First-principles data

PtCa2Si in No. 38
functional: PBE
D_calc: 5.09 g/cc
formation energy with respect to competing phases: 43 meV/atom
cohesive energy: 4.25 eV per atom
DOS at the Fermi level: 0.58 per eV per atom

Ca2NiO6P in No. 36
functional: r2SCAN+U
D_calc: 3.66 g/cc
formation energy with respect to competing phases: 83 meV/atom